First-principles data

Within r2SCAN, monoclinic CaO2 (C2/c, No. 15) is found to have a calculated least direct gap of 4.22 eV.

orthorhombic Cs4FeS5 (Cmmm, No. 65) was studied in r2SCAN+rVV10, where its largest atomic moment equals 3.24 μB, its magnetisation equals 0.00 T and its lead of parallel spins over the best other order equals -575 meV per magnetic atom.